{"compound": "polar o-phase (Pca21) HfO₂ (111) film with 6 layers of metal ions and vacuum on both sides", "system": "c-polarized, +P face with 1 extra OH⁻ and −P face with 1 extra H⁺, doped 2 Al for Hf with 1 O vacancy per 45 Å² cell, dopants at the −P surface", "method": "PBEsol on r2SCAN+rVV10 geometries", "remark": "the same calculation in r2SCAN+rVV10 missed its lab check; includes a lasting rearrangement of the host; the doped film is only metastable with the dopants in the middle", "segregation energy relative to the film center (negative = favorable) [eV per Al]": -0.672}
{"compound": "a free-standing (101) film of 6 cation layers cut from anatase (I41/amd) TiO2", "system": "2×1 cell, bare, doped with 1 Al for Ti and 1 F for O per 39 Å² cell, dopants in the second cation layer", "method": "PBEsol on r2SCAN+rVV10 geometries", "remark": "the same calculation in r2SCAN+rVV10 missed its lab check", "segregation energy relative to the film center (negative = favorable) [eV per Al]": -0.044}